DFT results

We ran sX-LDA on monoclinic InSbTe₂ [#12] and found that its calculated direct gap E_g,dir is 0.563 eV.
We ran r2SCAN meta-GGA on Ti2Co3Ir [R-3m] (+1.12% shear strain between [11-20] and [0001]) and found that its calculated band gap is 0.0 eV.
We ran SevenNet-0 (machine-learned potential) on tetragonal FeMn₇ [#139] and found that its Voigt–Reuss–Hill shear modulus is 50.94 GPa, its Hill-averaged Young's modulus is 142.2 GPa, its elastic constant C11 is 242.4 GPa, its elastic constant C12 is 209.7 GPa, its elastic constant C13 is 221.0 GPa and its elastic constant C33 is 258.5 GPa.
When monoclinic PtVSe₂Te₂ [#8] (spins parallel) is calculated with r2SCAN+D3(BJ), the atomic volume is 23 Å³/atom.
We ran mBEEF on LiRhCo2C [P4/mmm] (remark: doubtful: it includes the strain energy of another functional's geometry) and found that its formation energy from the elements is 0.0 eV atom⁻¹.
We ran GGA-PBEsol on cubic FeNaRb₂Br₆ [#225] (on the lattice of Cs2NaFeBr6) and found that its mean NN distance is 2.826 Å and its mean bond length between the Rb site and its 12 nearest neighbours is 3.829 Å.
When rhombohedral Al₃GaInP₅ [#160] (+3.6% biaxial strain in the (0001) plane) is calculated with GGA-PBEsol, the electron effective mass m* is 0.15 mₑ.
We ran r2SCAN meta-GGA on RbSrSb [P63/mmc] and found that its atomic volume is 37 Å³/atom.